First-principles data

crystal; space group; method; average Sc-site bond length (14 nearest neighbors) [Å]
ScNb3; P2/m, No. 10; PBEsol; 3.079